Simulation summary

When the recoil ejection of Cl from the surface of hydroxylated monoclinic HfO2(001), with 7.6 bridging OH per nm², then modified (OH replaced by Cl: 0.9 per nm²) (kick along the outward normal to the Cl atom, which has 2 Cl-Hf bonds to the surface and is outermost, 1.06 nm² cell at 0 K, one trajectory after a recoil of 6.525 eV) is calculated with r²SCAN molecular dynamics, the change in potential energy ΔU at t = 8.8 fs is 0.56 eV, the change in potential energy ΔU at t = 17.8 fs is 1.40 eV, the change in potential energy ΔU at t = 28.3 fs is 2.16 eV, the change in potential energy ΔU at t = 38.8 fs is 2.67 eV, the change in potential energy ΔU at t = 50.8 fs is 3.05 eV and the change in potential energy ΔU at t = 62.8 fs is 3.35 eV.
We ran HSE06 ΔSCF on r²SCAN geometries on the O atom (of those within 4 Å) whose 1s level changes most at an O vacancy holding one H (charge -1; with two electrons trapped on metals) in amorphous Ga2O3 (remark: not checked against measurements; a learned potential made the glass; some sites aren't minima in HSE06; some sites include a lasting rearrangement of the glass) and found that its O 1s binding energy shift scatter (1σ, 27 sites) is 0.52 eV.
When C on O's site next to La on Zr's site in monoclinic ZrO2 (P21/c) (charge 0, spin 1/2, on the O site with 4 Zr at a mean 2.21 Å, about C1 symmetry) is calculated with HSE, the spin population summed over all C atoms is 0.59 electrons, the spin population summed over all La atoms is 0.03 electrons, the spin population summed over all O atoms is 0.30 electrons and the spin population summed over all Zr atoms is 0.09 electrons.
We ran HSE on an interstitial O2 molecule in amorphous In-Ga-Zn oxide (In:Ga:Zn = 2:1:2) (remark: a learned potential made the glass; not checked against measurements, and a related check on crystals missed) and found that its void-adjacent-site standard deviation of the effective U is 0.41 eV.
When the W–Al complex (W_Hf–Al_Zr) in ordered Hf0.5Zr0.5O2 (Pc) (polar orthorhombic phase, Hf and Zr in alternate (001) planes, charge 0, spin 1/2, about C1 symmetry, nucleus: Hf with 7 O at 2.03 to 2.35 Å, 3.51 Å from the atom with the most spin) is calculated with HSE (remark: hardly checked against measurements for such a metal; the isotropic part lacks core polarization), the ¹⁷⁷Hf Fermi contact hyperfine interaction is 17.2 MHz and the axial part (A∥ − A_iso)/2 of the ¹⁷⁷Hf hyperfine tensor is 0.80 MHz.
When an O atom (neighbours Ga at 1.82 Å (which has 4 O), Ga at 1.84 Å (4 O), In at 2.24 Å (6 O); 1.98 Å from the defect) at an O vacancy (charge +2; the missing O was bonded to 1 In and 2 Ga; nearest metals Ga at 2.2 Å, Ga at 2.3 Å, In at 2.5 Å, Ga at 2.8 Å and Ga at 3.6 Å) in amorphous In-Ga-O with In:Ga = 1:1 (spectrum broadened by 1 eV, photon energies calibrated using the experimental ZnO peak) is calculated with r²SCAN with a full core hole (remark: such values missed their lab check; a learned potential made the glass), the onset energy of the oxygen K-edge NEXAFS spectrum at the 0.25 Mb level is 532.58 eV, the intensity-weighted mean energy of the O K-edge absorption (528–548 eV) is 538.76 eV, the 1st peak energy in O K-XANES (of 2 peaks) is 534.6 eV and the O K-edge NEXAFS peak energy (2nd peak out of 2) is 537.8 eV.
We ran HSE on a Ga vacancy near the interface of SiO2 on GaN(1-100) (6.3 Å into the GaN from interface 1, at a site bonded to 4 N) (remark: one site in one model; shallow levels aren't counted; the defect moves or rebonds away from this site) and found that its lowest-energy charge state with the Fermi level at the GaN valence band edge is 3 e and its stable charge state at the CBM of GaN is -3 e.
We ran rev-vdW-DF2 on SiCl3I adsorbed on Co/Si-terminated CoSi2(110) (remark: this method missed its lab check) and found that its adsorption energy E_ads (negative = bound) is -0.71 eV and its E_f (vs. HCl(g), SiH4(g), HI(g), H2(g)) is -3.71 eV.
We ran G0W0@ωB97X-D3(BJ)//ωB97X-D3(BJ) on gaseous W(PF3)2 (name: bis(trifluorophosphine)tungsten) (remark: not checked against measurements) and found that its IE of occupied level 7, numbered from the top with degenerate levels merged is 13.7 eV, its IE of occupied level 8, numbered from the top with degenerate levels merged is 15.2 eV, its IE of occupied level 9, numbered from the top with degenerate levels merged is 15.6 eV, its IE of occupied level 10, numbered from the top with degenerate levels merged is 16.7 eV, its IE of occupied level 11, numbered from the top with degenerate levels merged is 17.6 eV and its IE of occupied level 12, numbered from the top with degenerate levels merged is 18.3 eV.
When polar orthorhombic (Pca21) ZrO2 with Ti on 12.5% of the cation sites (polar-phase (001) in-plane lattice, ε∥ = -2%, this phase in its lowest-energy epitaxial orientation, single quasirandom Zr28Ti4O64 supercell) is calculated with r²SCAN+rVV10, the ECN of Ti is 5.7, the d_mean(Ti), bond length is 1.996 Å, the ECN of Zr is 6.6, the d_mean(Zr), bond length is 2.139 Å, the ECN of O is 3.3 and the d_mean(O), bond length is 2.115 Å.
We ran r²SCAN on monoclinic (P21/c) Hf0.5Zr0.5O2 with Ca on 6.25% of the cation sites and Ta on 12.5% of the cation sites (stress-free, one quasi-random Hf13Zr13Ta4Ca2O64 cell) (remark: not checked against measurements) and found that its pseudocubic short-axis length is 5.132 Å, its intermediate pseudo-cubic cell parameter is 5.201 Å and its longest pseudocubic lattice parameter is 5.306 Å.
We ran optB88-vdW on rev-vdW-DF2 geometries on an ordered monolayer of the phosphonic acid C6H7O3P (R-PO(OH)2 → RPO3H* + ½ H2, R = phenyl) on pristine (111) facet of Al (coverage 4.15 molecules nm⁻², 2 per surface cell) (remark: this kind of calculation missed its lab check; such changes were mostly too negative; noisy by about 0.05 eV; a thicker slab binds a little more weakly) and found that its work function change upon coating is -1.87 eV.
We ran LAK on the N_O substitutional defect in the TiN(001)/m-HfO2(010)/TiN(001) heterostructure with 3.7 O/nm² in excess (within the monoclinic HfO2 layer, d = 4.3 Å from the electrode's outermost plane, interface 1, 3 Hf neighbours, 9.4×10¹³ cm^-2) (remark: one site in one model; only its sign was checked against measurements) and found that its electron injection barrier shift (positive = EWF increase) is 0.16 eV.
We ran r²SCAN ΔSCF on r²SCAN+rVV10 geometries on a surface N atom (bonded to 2 H and Al, and to Ti of the adsorbate; 0.1 Å above the adsorbate-free surface's top heavy atom; one of 2 alike) beside intact adsorbed TiCl4 on AlN (10-10) face with all top aluminum sites singly occupied by NH2 and all top nitrogen sites singly occupied by hydrogen (coverage 1.08 × 10¹⁴ cm⁻²) (remark: its lab check passed, but had no case like this) and found that its N 1s BE (vs. E_vac of the adsorbate-free surface, one-point calibration to experiment) is 402.52 eV, its XPS chemical shift of N 1s from the substrate component is 1.65 eV, its N 1s CLS in the initial-state approximation, relative to the substrate peak is 0.90 eV and its final-state contribution to the N 1s core-level shift relative to the substrate peak is 0.75 eV.
When an N atom (in C8H17Cu2N2; bonded to 2 C and Cu; one of 2 alike) of the adsorbed product of the step O-H* + [Cu(iPr-amd)]2 → O-Cu2(iPr-amd)* + HiPr-amd (iPr-amd = N,N'-diisopropylacetamidinato) on hydroxylated α-Al2O3(0001) surface with 15.3 bridging OH groups per nm² (coverage 0.73 × 10¹⁴ cm⁻²) is calculated with r²SCAN on r²SCAN+rVV10 geometries (remark: the product may have lower forms), the initial-state Bader charge of N (no core hole) is -1.27 e, the Bader charge on core-ionised N, counting the hole's positive charge is -1.20 e and the number of electrons gained by the adsorbate on core-hole formation from Bader analysis, which overestimates the charge transfer is 0.15.
When a 5-atom Nb cluster on monolayer 1T-HfS2 (lowest form found, unreacted with the surface) is calculated with rev-vdW-DF2 (remark: the same calculation in r2SCAN+rVV10 missed its lab check; the program warned about an electronic state), the per-atom atomisation energy of the adsorbed cluster into gas-phase atoms, leaving the clean slab is 5.56 eV.